First-principles data

With HSE06 hybrid DFT, we obtain for Si on Hf's site near the interface of orthorhombic Hf0.5Zr0.5O2(100) on amorphous SiO2 (6.3 Å into the orthorhombic Hf0.5Zr0.5O2 from interface 1, at a site bonded to 7 O) (remark: one site in one model; a metastable level; involves a charge at which the stack's own anions bond to each other; this method missed its lab check) a thermodynamic transition level (+2/+1) with respect to the valence band maximum of orthorhombic Hf0.5Zr0.5O2 of 1.30 eV, an E_C − ε(+2/+1) for orthorhombic Hf0.5Zr0.5O2 of 4.27 eV, an E(+2/+1) − E_V, with E_V of amorphous SiO2 of 1.96 eV and a trap depth below the conduction band of amorphous SiO2, +2/+1 transition of 5.52 eV.
With r2SCAN meta-GGA, we obtain for an O vacancy with 2 La in place of Hf and Zr beside it near the interface of orthorhombic Hf0.5Zr0.5O2(100) on amorphous Al2O3 (at a depth of 0.0 Å in amorphous Al2O3 from interface 1) (remark: one site in one model; the same calculation in HSE06 missed its lab check) a thermodynamic transition level (0/-1) with respect to the valence band maximum of orthorhombic Hf0.5Zr0.5O2 of 4.05 eV and a thermodynamic transition level (-1/-2) with respect to the valence band maximum of orthorhombic Hf0.5Zr0.5O2 of 4.31 eV.